Simulation summary

PBEsol+DMFT gives D019 MoCo$_{3}$ a largest lasting moment of a d shell in the paramagnet of 0.227 μB and a largest instantaneous moment of a d shell of 1.766 μB.

PBEsol+DMFT predicts that a (010)-oriented surface of CuMoO$_{4}$-III (4.8-Å-thick slab) (remark: not the ground state) has a largest lasting moment of a d shell in the paramagnet of 0.852 μB and a largest instantaneous moment of a d shell of 0.946 μB.

PBEsol+DMFT gives Fe$_{4}$RhPt in P2/m a largest lasting moment of a d shell in the paramagnet of 2.483 μB and a largest instantaneous moment of a d shell of 2.740 μB.

PBEsol+DMFT gives V substituting for Cu in chalcopyrite CuAlS2 in I-42d (1 in 10) a largest lasting moment of a d shell in the paramagnet of 3.695 μB and a largest instantaneous moment of a d shell of 3.768 μB.

PBEsol+DMFT predicts that a cadmium substitutional on manganese (Cd$_{\mathrm{Mn}}$) in full-Heusler MnCo$_{2}$Si (25% Cd-doped) has a largest lasting moment of a d shell in the paramagnet of 3.209 μB and a largest instantaneous moment of a d shell of 3.428 μB.

PBEsol+DMFT gives NbSn$_{4}$S$_{8}$Se$_{2}$ in P$\bar{3}$m1 a largest lasting moment of a d shell in the paramagnet of 0.327 μB and a largest instantaneous moment of a d shell of 1.700 μB.

PBEsol+DMFT gives a neutral Sc-on-Ba antisite (site 2 of 2) in Ba3ScFe2O9 in P-3m1 (30-atom cell) a largest lasting moment of a d shell in the paramagnet of 4.612 μB and a largest instantaneous moment of a d shell of 4.651 μB.

PBEsol+DMFT predicts that a (100)-oriented surface of MnNi$_{2}$Zn in I4/mmm (7.5-Å-thick slab) has a largest lasting moment of a d shell in the paramagnet of 3.795 μB and a largest instantaneous moment of a d shell of 3.888 μB.